At the CCSD(T)//ωB97X-D3(BJ) level, the gas-phase dissociative ionization e⁻ + SiCl2(NMe2) → SiCl2 + NMe2⁺ + 2 e⁻ (remark: not checked against measurements; a ground state's spin is unsure; the ion is taken intact, though it has a lower isomer) shows a thermochemical reaction threshold ΔE(0 K) of 11.23 eV.
According to scalar-relativistic r2SCAN, an isolated pair of neutral Mg and Sn atoms (lowest electronic state found, the interaction energy over the bare nuclei's repulsion) (remark: not checked against measurements) has a screening function at an interatomic distance of 1.8 Å of 0.00100, a screening function at an interatomic distance of 2 Å of 0.000392, a screening function at an interatomic distance of 2.2 Å of 8.98e-06 and a screening function at an interatomic distance of 2.4 Å of -0.000212.
According to HSE06, interstitial C in β-Ga2O3 (C2/m) (net spin 0 μB at charge 0 and 1 μB at charge -1, in a metastable form at charge 0) (remark: a lower electronic state was found; one vibration describes it poorly; such values missed their lab check) has a Huang-Rhys parameter for charge state 0, from the relaxed geometry of charge state -1 of 32, a ħΩ (charge 0, 0/-1 configuration coordinate) of 51 meV and a ħΩ (charge -1, 0/-1 configuration coordinate) of 60 meV.
At the rev-vdW-DF2//r2SCAN+rVV10 level, the reaction C2H5S* → C2H5* + S* at a full inhibitor layer of ethanethiol (bound by EtSH → C2H5S* + ½ H2; 6.3 per nm²) on bare (0001) face of ruthenium (1.57 nm² cell) (remark: r2SCAN+rVV10 missed its lab check on layers' densities and losses; its electronic state is in doubt) shows an activation barrier of 0.80 eV.
According to optB88-vdW on rev-vdW-DF2 geometries, an ordered monolayer of the phosphonic acid C6H7O3P (R-PO(OH)2 → RPO3H* + ½ H2, R = phenyl) on W(110) (clean surface) (4.04 molecules per nm², 2 per cell) (remark: not checked against measurements) has a ΔE_rxn per molecule (vs uncoated surface + gas, negative if favourable) of -3.25 eV.
According to RPBE ΔSCF on r2SCAN+rVV10 geometries, a surface Ru atom (bonded to 6 Al and 4 Ru, and to 2 Cl of the adsorbate; 0.1 Å above the adsorbate-free surface's top heavy atom) beside reacted Si2Cl6 (split into Cl3Si2 (on Ru) and 3 × Cl (on Al and Ru)) on pristine RuAl (110) facet (coverage 1.00 per nm²) (remark: its lab check passed, but had no case like this; other products may be lower) has an E_B(Ru 3d5/2) − E_B(substrate Ru 3d5/2) of 0.29 eV.
At the PBEsol level, perovskite LaScO3 ((001) film at -1% biaxial strain, space group P21/m, pseudocubic axes a ≤ b, single domain at 0 K and fixed strain) (remark: not checked against measurements) shows a relative permittivity normal to the film between −1 and +1 MV/cm of 32.8, an out-of-plane induced polarization at 1 MV/cm of 2.81 μC/cm² and a stored energy density at an out-of-plane field of 1 MV/cm of 1.42 J/cm³.
According to r2SCAN+rVV10, wurtzite GaN with Zn on 8.33% of the cation sites and Sn on 8.33% of the cation sites (stress-free, one quasi-random Ga40Zn4Sn4N48 cell, single domain) (remark: not checked against measurements) has a 33 component of the piezoelectric stress tensor e of 0.92 C m⁻², a 31 component of the piezoelectric stress tensor e of -0.49 C m⁻², a 15 component of the piezoelectric stress tensor e of -0.33 C m⁻² and an e31,f of -0.73 C m⁻².